Simulation summary

Calculations on the etch reaction LaCl3(s) + 2 Hdmae(g) → LaCl(dmae)2(g) + 2 HCl(g) (dmae = 2-dimethylaminoethoxide) of periodic bulk crystal of LaCl3 (P63/m) with ωB97M-V//r2SCAN+rVV10 (remark: only r2SCAN+rVV10 has a lab check's verdict) yield a total reaction energy per atom removed of 3.62 eV.
With HSE06 ΔSCF on r2SCAN+rVV10 geometries, we obtain for a surface Zr atom (bonded to 6 O, and to N of the adsorbate; 1.4 Å below the adsorbate-free surface's top heavy atom) beside intact adsorbed Zr(NMe2)4 on hydroxylated m-ZrO2(-111) slab with 4.5 bridge-bonded OH per nm² of surface (areal coverage of 0.75 per square nanometer) (remark: its lab check passed, but had no case like this; a bond of the surface opens; less sure for a transition metal in a compound) a Zr 3d5/2 chemical shift referenced to the substrate's own Zr 3d5/2 line of -0.08 eV.